We ran r2SCAN on Cu substituting for Hf in tetragonal SrHfO3 (I4/mcm) (1 in 6) (remark: doubtful) and found that its ΔE_sub is 11.37 eV.
We ran HSE06 on chromium incorporated on the rhodium sublattice in WRh₃ (P6₃/mmc, hexagonal) (1 of 18 replaced) and found that its ΔE_sub is 1.34 eV.
We ran PBEsol on antimony incorporated on the silicon sublattice in MgPtSi (Pnma, orthorhombic) (1 of 16 replaced) and found that its ΔE_sub is 0.89 eV.
When cobalt incorporated on the lead sublattice in scrutinyite (PbO₂) (1 of 8 replaced) is calculated with PBEsol (remark: doubtful), the ΔE_sub is 1.01 eV.
We ran r2SCAN+D3(BJ)+SOC on bromine incorporated on the sulfur sublattice (site 4 of 4) in Ta₂NbWS₈ (Pmm2, orthorhombic) (1 of 32 replaced) (remark: doubtful: it includes the strain energy of another functional's geometry) and found that its ΔE_sub is -0.11 eV.
We ran HSE06 on zinc incorporated on the nickel sublattice in BaNi₂Al₉ (P6/mmm, hexagonal) (1 of 4 replaced) and found that its ΔE_sub is 3.18 eV.
We ran r2SCAN on scandium incorporated on the titanium sublattice in Ti₄Ir₇Si₆ (Im3̄m, cubic) (1 of 8 replaced) and found that its ΔE_sub is -1.21 eV.
When tellurium incorporated on the arsenic sublattice in Al₆N₃P₂As (Pm, monoclinic) (1 of 4 replaced) is calculated with r2SCAN, the ΔE_sub is 1.61 eV.